Simulation summary

| Crystal | Space group | Method | Result |
|---|---|---|---|
| Ge1 Mn1 Pt1 | P-6m2, no. 187 | r2SCAN | magnetic moment at the Mn site 4.05 Bohr magnetons; magnetic moment at the Pt site 0.09 Bohr magnetons; magnetic moment at the Ge site -0.09 Bohr magnetons |
| CsKPuCl6 | P-31c | r²SCAN+rVV10 | magnetic moment at the Pu site 3.85 Bohr magnetons |
| Ca1 Np1 O4 Rb2 | P2/m, no. 10 | r²SCAN+U | magnetic moment at the Np site 2.59 Bohr magnetons |
| Mo2FeGaN | P4/mmm | r2SCAN | magnetic moment at the Mo site -0.13 Bohr magnetons; magnetic moment at the Fe site 1.93 Bohr magnetons |
| Fr2CeAgBr6 | Fm-3m | r²SCAN+U | magnetic moment at the Ce site 1.01 Bohr magnetons |
| CaLaCo4 | R3m | r2SCAN | magnetic moment at the Ca site -0.18 Bohr magnetons; magnetic moment at the La site -0.29 Bohr magnetons |
| RhPt2 | I4/mmm | r2SCAN | magnetic moment at the Rh site 1.17 Bohr magnetons; magnetic moment at the Pt site 0.45 Bohr magnetons |
| RaFeTeO6 | P312 | r²SCAN+U | magnetic moment at the Fe site 3.42 Bohr magnetons |
| TlNiPtO4 | Imma | r²SCAN+U | magnetic moment at the Tl site -0.05 Bohr magnetons; magnetic moment at the Ni site 1.68 Bohr magnetons; magnetic moment at the Pt site -0.07 Bohr magnetons |
| pyrochlore europium stannate | - | r2SCAN | magnetic moment at the Eu site 5.97 Bohr magnetons |
| Np1 Se3 Tl3 | P21/m, no. 11 | r²SCAN+rVV10 | magnetic moment at the Np site 3.70 Bohr magnetons |
| C30H24MnN4O8 | P-1 | r²SCAN+rVV10 | magnetic moment at the Mn site 4.20 Bohr magnetons |
| Mo1 Rh1 V2 | Cmcm, no. 63 | r2SCAN | magnetic moment at the V site 0.57 Bohr magnetons; magnetic moment at the Mo site -0.32 Bohr magnetons; magnetic moment at the Rh site 0.08 Bohr magnetons |
| eta-W6Co6C | - | r2SCAN | magnetic moment at the W site 0.03 Bohr magnetons |
| Y3Rh8Pd | R3m | r2SCAN | magnetic moment at the Pd site 0.08 Bohr magnetons |
| Cl8 Li2 Pa1 Sn1 | P-1, no. 2 | r²SCAN+rVV10 | magnetic moment at the Pa site 0.92 Bohr magnetons |
| Ba1 Cu1 F6 Hg1 | C2, no. 5 | r2SCAN | magnetic moment at the Cu site 0.76 Bohr magnetons |
| Ni1 Rh4 Sb3 Sr2 | P-4m2, no. 115 | r2SCAN | magnetic moment at the Ni site 0.82 Bohr magnetons |
| Ce2 K3 La1 S6 | C2/m, no. 12 | r²SCAN+rVV10 | magnetic moment at the Ce site 0.99 Bohr magnetons |
| Cu2Cr2O7 | Fdd2 | r²SCAN+U | magnetic moment at the Cu site 0.56 Bohr magnetons; magnetic moment at the Cr site -0.69 Bohr magnetons |
| Br4 Cd1 Mn1 | R-3m, no. 166 | r²SCAN+U+rVV10 | magnetic moment at the Mn site 4.58 Bohr magnetons |
| Br12 Cu5 Pu1 | C2/m, no. 12 | r²SCAN+rVV10 | magnetic moment at the Pu site 4.59 Bohr magnetons |
| Gd1 O6 Ra2 Sb1 | Fm-3m, no. 225 | r2SCAN | magnetic moment at the Gd site 6.84 Bohr magnetons |
| Pd3 Pt5 | R-3m, no. 166 | r2SCAN | magnetic moment at the Pd site 0.09 Bohr magnetons |